First-principles data

HSE06 ΔSCF on r²SCAN geometries gives Tc_Mg in MgO (charge -1, atom: O with 5 Mg at 1.98 to 2.08 Å and 1 Tc at 2.25 Å, 2.2 Å from the defect) (remark: such values missed their lab check) a binding-energy shift of the O 1s photoemission peak from its position in the defect-free material of -0.59 eV.
r²SCAN ΔSCF predicts that an O atom (of a hydroxyl; neighbours Ga at 1.97 Å (which has 4 O), Ga at 2.04 Å (4 O), Zn at 2.09 Å (4 O); H at 1.002 Å; 1.0 Å from the defect) at interstitial H (charge -1; as a hydroxyl; nearest metals Ga at 2.3 Å, Zn at 2.6 Å, Ga at 2.6 Å, In at 2.8 Å and Zn at 2.9 Å) in amorphous In-Ga-Zn oxide (In:Ga:Zn = 1:4:1) (remark: a learned potential made the glass; metals trap two of the electrons, and in HSE06 such forms are almost never as stable as charge +1; includes a lasting rearrangement of the glass; without the cell's charged background, about 0.2 eV higher per unit of positive charge) has an O 1s XPS binding energy shift vs. the mean over O atoms in the defect-free film of 1.87 eV.
r²SCAN ΔSCF on r²SCAN+rVV10 geometries gives an O atom (in CHO; bonded to C, and to Zn of the surface) of reacted HCOOH (split into OH (on Zn) and CHO (on O and Zn)) on hydroxylated w-ZnO(0001) with a bridging OH coverage of 5.6 nm⁻² (surface coverage 0.92 nm⁻²) (remark: not checked against measurements; the slab has an unscreened polarization field; other products may be lower) an O 1s core-electron binding energy shift (ΔCEBE) relative to O bound to C in an isolated HCOOH molecule of -3.35 eV, an O 1s binding-energy shift excluding final-state relaxation, relative to O bound to C in gaseous HCOOH of -1.25 eV and a core-hole screening part of the O 1s CLS relative to O bonded to C in an isolated HCOOH molecule of -2.10 eV.
HSE06 ΔSCF on r²SCAN geometries gives an O atom (neighbours Zn at 1.96 Å (which has 3 O), Zn at 2.00 Å (4 O), In at 2.16 Å (5 O), In at 2.20 Å (4 O); 2.58 Å from the defect) at an O vacancy (charge 0; the missing O was bonded to 2 In and 1 Zn; nearest metals In at 1.8 Å, Zn at 2.0 Å, In at 2.1 Å, In at 3.5 Å and Ga at 3.5 Å) in amorphous In-Ga-Zn oxide (In:Ga:Zn = 4:2:3) (remark: not checked against measurements; a learned potential made the glass) an O 1s XPS binding energy shift vs. the mean over O atoms in the defect-free film of 0.24 eV.
LAK ΔSCF on r²SCAN geometries predicts that an O atom (neighbours Ga at 1.85 Å (which has 4 O), Zn at 2.01 Å (2 O), In at 2.11 Å (5 O); 3.26 Å from the defect) at an O vacancy with one H 2.2 Å away (charge -1; as H on metal; the missing O was bonded to 1 Ga and 2 Zn; the metals nearest to the vacant site are Zn at 1.6 Å, Ga at 1.7 Å, Zn at 1.7 Å, Zn at 2.7 Å and Zn at 3.3 Å) in InGaZnO4 in the amorphous phase (remark: not checked against measurements; a learned potential made the glass; it may ionize in a larger cell; metals trap two of the electrons, and in HSE06 such forms are almost never as stable as charge +1; without the cell's charged background, about 0.2 eV higher per unit of positive charge) has an O 1s XPS binding energy shift vs. the mean over O atoms in the defect-free film of -0.10 eV.
r²SCAN ΔSCF on r²SCAN+rVV10 geometries gives an O atom (in a molecule with no bond to the surface; bonded to C and Ni; one of 4 alike) of intact adsorbed Ni(acac)2 on α-cristobalite SiO2(101) with 4.9 single silanols per nm² (coverage 0.61 per nm²) (remark: not checked against measurements) a core-level O 1s binding-energy shift (relative to O bonded to C and Ni in gaseous Ni(acac)2) of 0.85 eV, an initial-state part of the O 1s shift (relative to O bonded to C and Ni in gaseous Ni(acac)2) of 1.38 eV and a final-state (screening) part of the O 1s shift (relative to O bonded to C and Ni in gaseous Ni(acac)2) of -0.53 eV.
LAK ΔSCF on r²SCAN geometries predicts that an O atom (of a hydroxyl; neighbours Zn at 2.04 Å (which has 4 O), Zn at 2.07 Å (4 O), In at 2.31 Å (6 O); H at 1.005 Å; 1.01 Å from the defect) at interstitial H (charge +1; as a hydroxyl; nearest metals Zn at 2.2 Å, Zn at 2.5 Å, In at 2.7 Å, In at 2.8 Å and Zn at 2.8 Å) in amorphous ternary oxide containing indium and zinc in a mole ratio of 1 to 3 (remark: a learned potential made the glass; without the cell's charged background, about 0.2 eV higher per unit of positive charge) has an O 1s XPS binding energy shift vs. the mean over O atoms in the defect-free film of 1.56 eV.
LAK ΔSCF on r²SCAN geometries gives an O atom (neighbours Ga at 1.87 Å (which has 4 O), Ga at 1.95 Å (4 O), Zn at 2.07 Å (4 O), Zn at 2.16 Å (4 O); 2.89 Å from the defect) at an O vacancy (charge +2; the missing O was bonded to 3 Zn; nearest metals Zn at 2.1 Å, Zn at 2.7 Å, Zn at 2.7 Å, Ga at 3.2 Å and Zn at 3.3 Å) in amorphous ternary oxide containing gallium and zinc in a mole ratio of 1 to 2 (remark: not checked against measurements; a learned potential made the glass; includes a lasting rearrangement of the glass; without the cell's charged background, about 0.2 eV higher per unit of positive charge) an O 1s XPS binding energy shift vs. the mean over O atoms in the defect-free film of 0.69 eV.
HSE06 ΔSCF predicts that an O atom (bonded to 3 Al at 1.77 to 1.83 Å; 3.6 Å from the defect's centre; 1.0 Å into the amorphous Al2O3 from the interface) at interstitial H (charge -1; 1.1 Å into the amorphous Al2O3 from the interface) in a stack of amorphous Al2O3 on β-Ga2O3(-201) (remark: atoms' shifts narrowly missed their lab check; one small model of the interface; the glass has partly ordered) has an O 1s core-level shift relative to the same atom in the defect-free structure of -0.24 eV.
r²SCAN ΔSCF gives an added O atom (bonded to 2 Ti at 1.81 to 1.82 Å with an angle of 102°; 1.8 Å into the amorphous Ta2O5 from the electrode's outer plane) at interstitial O (1.8 Å into the amorphous Ta2O5 from the electrode's outer plane) in a stack of TiN(001)/a-Ta2O5/TiN(001) stack with 5.2 extra O atoms per nm² (remark: atoms' shifts narrowly missed their lab check; one small model of the interface; includes a wider rearrangement of the stack; atoms move off their sites; the shift's zero is unsure by a few tenths of an eV) a ΔE_B(O 1s) relative to the mean E_B 3 to 5.5 Å from the metal in amorphous Ta2O5 without the defect of -0.96 eV.
HSE06 ΔSCF on r²SCAN geometries predicts that the Ca_Al–Hf_Al complex in alpha-Al2O3 (charge 0, atom: O with 2 Al at 1.84 to 1.86 Å, 1 Hf at 2.06 Å and 1 Ca at 2.36 Å, 2.1 Å from the defect) (remark: such values missed their lab check) has a binding-energy shift of the O 1s photoemission peak from its position in the defect-free material of -0.35 eV.
HSE06 ΔSCF on r²SCAN geometries predicts that an O atom (of a hydroxyl; neighbours Ga at 1.86 Å (which has 4 O), In at 2.26 Å (5 O); H at 0.986 Å; 0.99 Å from the defect) at interstitial H (charge -1; as a hydroxyl; nearest metals Ga at 2.4 Å, In at 2.7 Å, Ga at 2.8 Å, Ga at 3.1 Å and Ga at 3.2 Å) in amorphous ternary oxide containing indium and gallium in a mole ratio of 1 to 2 (remark: a learned potential made the glass; metals trap two of the electrons, and in HSE06 such forms are almost never as stable as charge +1; includes a lasting rearrangement of the glass; without the cell's charged background, about 0.2 eV higher per unit of positive charge) has an O 1s XPS binding energy shift vs. the mean over O atoms in the defect-free film of 0.64 eV.